Computed values

Measurements on AlAs (F-43m) find a formation enthalpy of -27.8 kcal/mol (298 K). We ran LDA on wurtzite aluminum arsenide and found that its formation energy from the elements is -0.5 eV per atom.